Simulation summary

## CaZrTi2O7 (#2)
Boltzmann equation in r2SCAN results
fraction of the phonon thermal conductivity carried by interband tunneling at room temperature (r2SCAN BTE): 45.56 %
κL,max/κL,min at room temperature (r2SCAN, BTE): 1.28
worst-direction phonon thermal conductivity kph at room temperature (Boltzmann transport, r2SCAN): 2.16 W/m·K
average relative linewidth ⟨Γ/ω⟩ at room temperature from the r2SCAN phonon Boltzmann equation: 4.79 %

## ε-iron carbide
r2SCAN results
magnetization M: 1.7 μB/atom
lab value: Fe3C (cementite, Pnma): saturation moment per atom 1.2 μB (291 K, average per Fe atom at 18 C)

## chalcopyrite silver aluminum selenide (#122)
phonons at Γ and the response to a field (r2SCAN) results
total (electronic + ionic) dielectric constant passed to AMSET: 8.4
ħω_po: 30 meV

## ZnTi6N4 (Cmcm)
r2SCAN results
magnetization M: 0.0 μB/atom

## alpha-tantalum hemicarbide (#164)
PBEsol results
resistivity of a square wire of width 8 nm at room temperature: 39.9 uOhm cm

## Sc3Ga5O12 (#230)
PBEsol, harmonic results
lowest Γ-point optical phonon frequency (PBEsol, negative if imaginary): 82 cm-1
highest Γ-point phonon frequency without LO-TO splitting (PBEsol): 769 cm-1
PBEsol frequency of the softest cell-doubling mode (negative values denote imaginary modes): 41 cm-1
most negative imaginary-mode wavenumber calculated with the PBEsol functional (0 if none): 0 cm-1
upper edge of the PBEsol phonon spectrum: 769 cm-1
centroid of the PBEsol phonon density of states: 364 cm-1

## Zn2GeTe4 (#121)
r2SCAN+rVV10 results
E_f: -0.3 eV atom⁻¹

## Pt3SnBi2 (Cmcm)
r2SCAN results
mean atomic volume: 22 Å³ per atom

## Zr2Ge (#140), (332)-oriented surface
PBEsol results
work function Φ: 4.0 eV

## defect chalcopyrite HgIn2Te4 (#82)
r2SCAN+rVV10 results
a-axis lattice thermal conductivity at room temperature (r2SCAN, phonon BTE): 1.53 W/m·K
component of the lattice thermal conductivity tensor along b at room temperature (DFT-r2SCAN, BTE): 1.53 W/m·K
lattice thermal conductivity along [001] at room temperature obtained by solving the BTE with r2SCAN force constants: 1.45 W/m·K
phonon MFP at 50% of cumulative κL at room temperature from the Boltzmann transport equation with r2SCAN: 54.5 nm
κL (avg., isotopically pure, 300 K, r2SCAN-BTE): 1.51 W/m·K
Γ_4ph/Γ_total of heat-carrying phonons at room temperature (r2SCAN, BTE): 17.4 %

## YScO2(O2) (#8)
Boltzmann equation in r2SCAN results
wave-like tunneling fraction of the lattice thermal conductivity at room temperature calculated with r2SCAN: 1.82 %
κL,max/κL,min at room temperature (r2SCAN, BTE): 1.24
worst-direction phonon thermal conductivity kph at room temperature (Boltzmann transport, r2SCAN): 11.11 W/m·K
r2SCAN average phonon linewidth-to-frequency ratio at room temperature: 1.6 %
isotropic average of the lattice thermal conductivity tensor at room temperature (Boltzmann transport, r2SCAN meta-GGA): 12.34 W/m·K

## K3B5O8(OH)2 (C2)
r2SCANh results
mean atomic volume: 12 Å³ per atom

## Gd3YV4O16 (C222)
r2SCAN results
bulk modulus B0: 135 GPa

## Rb2Mn3Br8 (#166)
r2SCAN+U+rVV10 results
E_f: -1.5 eV atom⁻¹

## AgZnInTe3 (Cm)
HSE06 results
n-type Fermi surface complexity factor Nv*K* from HSE06: 0.9
effective mass m* of electrons along the axis of smallest mass from the HSE06 hybrid functional: 0.09 m₀
maximum eigenvalue of the electron effective mass tensor at the HSE06 level: 0.11 m₀
min[E_CB2(k) − E_CB1(k)] for k near the CBM (HSE06): 1.54 eV
assured n-type complexity factor calculated with the HSE06 hybrid functional: 0.9
assured conduction-band density of states effective mass at the HSE06 level: 0.09 m₀

## chalcopyrite ZnSnP2 (I-42d)
r2SCAN results
maximum directional lattice thermal conductivity at room temperature from the Boltzmann transport equation with r2SCAN: 38.88 W/m·K

## Co3Pd8 (#12), (113)-oriented surface
r2SCAN results
surface energy: 1.6 J/m^2

## HfVO4 (#12)
Boltzmann equation in r2SCAN+U results
remark: without scattering by spins
κ_lat anisotropy ratio (max/min) at room temperature from BTE calculations using r2SCAN with a Hubbard U correction: 1.77
lattice thermal conductivity along the least conductive direction at room temperature (BTE, r2SCAN+U): 5.55 W/m·K
r2SCAN+U BTE lattice thermal conductivity κ_lat at room temperature, averaged over x, y and z: 7.47 W/m·K

## ScGaO3 (#12)
r2SCAN with independent particles and HSE06's gap, where absorption reaches 1 per μm results
E(α = 1 μm⁻¹): 5.40 eV

## NdMnO4 (#141), temperature: 300
Boltzmann equation in PET-OMat, on a structure that the potential relaxed and DFT didn't results
phonon ⟨Γ/ω⟩ at room temperature (MLIP, BTE): 2.10 %
wave-like tunneling fraction of κL at room temperature from the Boltzmann transport equation with a machine learning potential: 4.00 %
Γ_4ph/Γ_total of heat-carrying modes (300 K, BTE, ML potential): 7.0 %
MLIP-BTE mean free path Λ50 at 50% thermal conductivity accumulation at room temperature: 34.7 nm

## K2BaSnTe4 (I-42m)
r2SCAN with the gap of HSE06, with independent particles results
max. principal optical refractive index extrapolated to zero photon energy: 2.53
Wemple–DiDomenico oscillator energy: 4.4 eV

## InSnBi (I4mm)
r2SCAN+rVV10 results
D_calc: 8.77 g/cm³
decomposition energy ΔEd (compound minus competing phases): 154 meV atom⁻¹
E_coh: 2.76 eV atom⁻¹
electronic density of states at the Fermi level N(EF): 0.51 per eV per atom

## NaInTe2 (#140), (310)-oriented surface
r2SCAN results
surface energy: 0.3 J/m^2

## ZnGa2SnP4 (#121)
HSE06 results
n-type Fermi surface complexity factor Nv*K* from HSE06: 2.2
effective mass m* of electrons along the axis of smallest mass from the HSE06 hybrid functional: 0.44 m₀
maximum eigenvalue of the electron effective mass tensor at the HSE06 level: 0.69 m₀
min[E_CB2(k) − E_CB1(k)] for k near the CBM (HSE06): 0.03 eV
assured n-type complexity factor calculated with the HSE06 hybrid functional: 2
assured conduction-band density of states effective mass at the HSE06 level: 0.97 m₀